Simulation summary

We ran r2SCAN+rVV10//rev-vdW-DF2 on the elementary step COH* + * → OH* + C* on Mo(321) (remark: the same calculation in rev-vdW-DF2 missed its lab check) and found that its forward activation barrier from the adsorbed reactant is 0.34 eV.

When [GeF₅(OH)]²⁻ dissolved in water (octahedral, singlet) is calculated with B3LYP-D4/C-PCM with 12 explicit outer waters, the average bond distance r(Ge–F) is 1.848 Å, the mean Ge–OH bond distance is 1.837 Å, the number of H-bonds donated by the solute to the outer waters is 1 and the total number of HBs accepted from the outer solvating waters is 7.